First-principles data

Crystal & Space group & Case & Theory & d$_{NN}$(Zr) at the dislocation core [Å] & Löwdin atomic charge of Zr at the dislocation core [e] & Distance from the dislocation core center to the most stable site [Å] & Excess Voronoi volume of the lowest-energy site, evaluated in the undecorated dislocation core [%] \\
\hline
Mo & Im-3m & Zr on Mo's site at the 1/2⟨111⟩ edge dislocation, Burgers vector 1/2⟨111⟩, line along ⟨112⟩, glide plane (110), one defect per 7.7 Å of line & GGA-PBEsol & 2.77 & 0.00 & 1.7 & 15.5 \\